DFT results

Compound & Symmetry & Method & Result \\
\hline
C8H12F6N3P & P-1 & r²SCAN+rVV10 & occupation n_2p per C atom 2.8; carbon 2p band centre (filled states only, valence band top at zero) -4.51 eV; occupation n_1s per H atom 0.7; hydrogen 1s band centre (filled states only, valence band top at zero) -5.02 eV; occupation n_3p per P atom 0.8; phosphorus 3p band centre (filled states only, valence band top at zero) -7.41 eV \\
La$_7$ZnCl$_{12}$ & R$\bar{3}$ & r²SCAN+rVV10 & occupation n_5d per La atom 1.9; lanthanum 5d band centre (filled states only, valence band top at zero) -2.91 eV; occupation n_4f per La atom 0.2; lanthanum 4f band centre (filled states only, valence band top at zero) -2.84 eV; occupation n_3d per Zn atom 9.9; zinc 3d band centre (filled states only, valence band top at zero) -6.73 eV \\
Ba10Bi7Sb3O30 & P-1 & r²SCAN & occupation n_5p per Ba atom 5.9; barium 5p band centre (filled states only, valence band top at zero) -11.80 eV; occupation n_6s per Bi atom 1.5; bismuth 6s band centre (filled states only, valence band top at zero) -8.56 eV; occupation n_6p per Bi atom 1.2; bismuth 6p band centre (filled states only, valence band top at zero) -4.69 eV \\
NiTi$_3$Sn$_2$(PO$_4$)$_6$ & R3 & r²SCAN+U & occupation n_3d per Ni atom 8.2; nickel 3d band centre (filled states only, valence band top at zero) -1.96 eV; occupation n_3d per Ti atom 1.9; titanium 3d band centre (filled states only, valence band top at zero) -4.17 eV; occupation n_5s per Sn atom 1.8; tin 5s band centre (filled states only, valence band top at zero) -2.85 eV \\
MgNiFeO(PO$_4$)$_2$ & Pnma & r²SCAN+U & occupation n_3d per Ni atom 8.1; nickel 3d band centre (filled states only, valence band top at zero) -3.14 eV; occupation n_3d per Fe atom 5.6; iron 3d band centre (filled states only, valence band top at zero) -5.82 eV; occupation n_3p per P atom 1.0; phosphorus 3p band centre (filled states only, valence band top at zero) -5.55 eV \\
Y5Co2Pd & I4/mcm & r²SCAN & occupation n_4d per Y atom 2.1; E$_F$-referenced center of mass of the occupied Y 4d partial DOS -1.72 eV; occupation n_3d per Co atom 7.9; E$_F$-referenced center of mass of the occupied Co 3d partial DOS -1.92 eV; occupation n_4d per Pd atom 9.3; E$_F$-referenced center of mass of the occupied Pd 4d partial DOS -3.40 eV \\
CsCrP$_2$SeS$_6$ & C2 & r²SCAN+rVV10 & occupation n_5p per Cs atom 6.0; cesium 5p band centre (filled states only, valence band top at zero) -7.48 eV; occupation n_3d per Cr atom 4.7; chromium 3d band centre (filled states only, valence band top at zero) -1.84 eV; occupation n_3p per P atom 2.8; occupation n_4p per Se atom 4.3 \\
C5H4N2O4Zn & P21/c & r²SCAN+rVV10 & occupation n_3d per Zn atom 10; zinc 3d band centre (filled states only, valence band top at zero) -4.38 eV; occupation n_2p per C atom 2.4; carbon 2p band centre (filled states only, valence band top at zero) -5.48 eV; occupation n_2p per O atom 4.8; oxygen 2p band centre (filled states only, valence band top at zero) -3.93 eV \\
SrLaGaO4 & I4mm & r²SCAN & occupation n_4p per Ga atom 0.7; gallium 4p band centre (filled states only, valence band top at zero) -3.25 eV; occupation n_2p per O atom 5.0; oxygen 2p band centre (filled states only, valence band top at zero) -1.46 eV \\
Hf$_3$ZrN & Cm & r²SCAN & occupation n_5d per Hf atom 2.8; E$_F$-referenced center of mass of the occupied Hf 5d partial DOS -1.84 eV; occupation n_4d per Zr atom 3.0; E$_F$-referenced center of mass of the occupied Zr 4d partial DOS -1.36 eV; occupation n_2p per N atom 4.1; E$_F$-referenced center of mass of the occupied N 2p partial DOS -5.13 eV \\
Na2MgInF7 & Pnma & r²SCAN & occupation n_5s per In atom 0.4; indium 5s band centre (filled states only, valence band top at zero) -3.83 eV; occupation n_5p per In atom 0.5; indium 5p band centre (filled states only, valence band top at zero) -2.26 eV; occupation n_2p per F atom 5.7; fluorine 2p band centre (filled states only, valence band top at zero) -1.16 eV \\
ZrIrPdIn & F$\bar{4}$3m & r²SCAN & occupation n_5s per In atom 1.1; E$_F$-referenced center of mass of the occupied In 5s partial DOS -6.79 eV; occupation n_5p per In atom 2.3; E$_F$-referenced center of mass of the occupied In 5p partial DOS -3.67 eV \\
Rb$_2$RuO$_2$F$_4$ & C2/m & r²SCAN & occupation n_2p per F atom 5.6; fluorine 2p band centre (filled states only, valence band top at zero) -3.28 eV \\
NaLa$_2$InS$_5$ & Cmc2$_1$ & r²SCAN & occupation n_5d per La atom 1.7; occupation n_4f per La atom 0.2; lanthanum 4f band centre (filled states only, valence band top at zero) -1.35 eV; occupation n_5s per In atom 0.9; indium 5s band centre (filled states only, valence band top at zero) -6.44 eV; occupation n_5p per In atom 1.6 \\
PdSnTe3 & C2/m & r²SCAN+rVV10 & occupation n_4d per Pd atom 9.3; palladium 4d band centre (filled states only, valence band top at zero) -2.80 eV; occupation n_5s per Sn atom 1.4; tin 5s band centre (filled states only, valence band top at zero) -8.15 eV; occupation n_5p per Sn atom 2.3; occupation n_5s per Te atom 1.8 \\
Yb$_3$Ge$_5$ & P$\bar{6}$2m & r²SCAN & occupation n_5d per Yb atom 1.9; E$_F$-referenced center of mass of the occupied Yb 5d partial DOS -3.81 eV; occupation n_4f per Yb atom 13.7; E$_F$-referenced center of mass of the occupied Yb 4f partial DOS -0.33 eV; occupation n_4s per Ge atom 1.3; E$_F$-referenced center of mass of the occupied Ge 4s partial DOS -8.39 eV \\